compound & space group & case & theory & remark & result \\
\hline
amorphous In-Ga-Zn oxide (In:Ga:Zn = 5:1:6) & - & In atom (with a share of the trapped electrons; neighbours O at 2.13, 2.13 and 2.22 Å; nearest metal Ga at 2.95 Å; 1.57 Å from the defect) at an O vacancy (charge 0; the missing O was bonded to 2 In and 1 Ga; nearest metals In at 1.6 Å, Ga at 1.7 Å, In at 2.4 Å, Zn at 3.3 Å and In at 3.6 Å) & r2SCAN ΔSCF & not checked against measurements; a learned potential made the glass; it may ionize in a larger cell & In 3d chemical shift in binding energy, referenced to the average of all In sites in the defect-free film -0.50 eV \\
bare molybdenum (110) substrate & - & band of the up-and-down vibration of H bonded to three Mo (mixed with the in-plane vibration of H bonded to three Mo; one mode per cell) at the reacting site before the step OMe* + H* → MeOH (earlier: MeOH dissociates at a bond to H), 1.1 nm² supercell & rev-vdW-DF2 & such values missed their lab check in r2SCAN+rVV10 & ν̃_harm 1128 1/cm \\
single Mo adatom at a close-packed step of Ag(100) & - & - & transition-state theory on RPBE with r2SCAN+rVV10's prefactor & the same calculation in r2SCAN+rVV10 missed its lab check on barriers; the adatom is metastable, as it's lower once it enters or rearranges the surface & hop frequency per pathway along the bottom of the step at 25 °C 4.2e+07 s⁻¹; hop frequency per pathway along the bottom of the step at 100 °C 3.8e+08 s⁻¹; hop frequency per pathway along the bottom of the step at 250 °C 4.7e+09 s⁻¹; hop frequency per pathway along the bottom of the step at 400 °C 1.9e+10 s⁻¹ \\
perovskite BaZrO3 with 1 Ga for Zr and 1 F for O in 8 formula units & - & lowest arrangement found, stress-free, space group P4 & DD-PBE0 on r2SCAN+rVV10 geometries & not checked against measurements & calculated band-gap energy 5.1 eV \\
clean m-ZrO$_2$(-111) & - & surface Zr atom (bonded to 6 O, and to Cl of the adsorbate; 1.1 Å below the adsorbate-free surface's top heavy atom; one of 2 alike) beside intact adsorbed AlCl3, 0.75 nm⁻² coverage & r2SCAN ΔSCF on r2SCAN+rVV10 geometries & its lab check passed, but had no case like this; at best metastable, as a reacted form is lower; less sure for a transition metal in a compound & Zr 3d5/2 binding energy shift relative to the substrate peak 0.15 eV; initial-state term of ΔE$_B$(Zr 3d5/2) relative to the substrate line 0.12 eV; relaxation contribution to the Zr 3d5/2 chemical shift with respect to the substrate peak 0.03 eV \\
Ca-doped monoclinic HfO$_2$ (P21/c) with 3.12% of cation sites doped, charge-compensating O vacancies on 1.56% of O sites and uncompensated O vacancies on a further 1.56% & - & zero pressure, one Hf$_{31}$CaO$_{62}$ SQS & r2SCAN+rVV10 & not checked against measurements & B$_{VRH}$ 186 GPa; shear modulus G (VRH) 97 GPa \\
B1-phase AlN with Be occupying 4.17% and Ge occupying 4.17% of cation sites & - & zero pressure, one Al$_{44}$Be$_2$Ge$_2$N$_{48}$ SQS & r2SCAN meta-GGA & the same calculation in r2SCAN+rVV10 missed its lab check & energy referenced to the wurtzite polymorph 399.6 meV per formula unit \\
RhSi & Pnma & dissolved Ir, rich limits set by the pure elements or spontaneous vacancies, ignoring other compounds & optB86b-vdW on r2SCAN geometries & the same calculation in r2SCAN missed its lab check; may not be converged with the cell's size; this route is in doubt & Rh-rich equilibrium activation enthalpy of diffusion via V_Si, with its most stable site as the zero of energy 3.50 eV; equilibrium activation energy Q for diffusion via Si vacancies in the Si-rich limit, measured from its lowest-energy site 8.20 eV \\